Simulation summary

compound & case & method & remark & result \\
\hline
baddeleyite-type HfO₂ & substitutional titanium on the hafnium site adjacent to the oxygen self-interstitial (Ti_Hf–Oᵢ), charge 0, on the O site with 3 Hf at 2.04 to 2.14 Å, atom: O with 1 O at 1.49 Å and 2 Hf at 2.16 to 2.17 Å, part of the defect & PBEsol ΔSCF on r²SCAN geometries & such values missed their lab check & O 1s core-level shift with respect to the site-averaged pristine bulk value 1.78 eV \\
non-crystalline In–Ga–Zn oxide with [In]:[Ga]:[Zn] = 1:4:1 & H atom (neighbours Ga at 1.87 Å (which has 4 O); nearest O at 2.55 and 2.75 Å; H at 0.908 Å) at an O vacancy holding two H (charge +1; as H2; the missing O was bonded to 1 In and 2 Ga; nearest metals Ga at 2.1 Å, In at 2.5 Å, Ga at 2.6 Å, Ga at 2.9 Å and Ga at 3.4 Å) & HSE06 on r²SCAN geometries & a learned potential made the glass; this form is never the stable one in HSE06 & s contribution to the local spin moment in the PAW sphere 0.069 electrons \\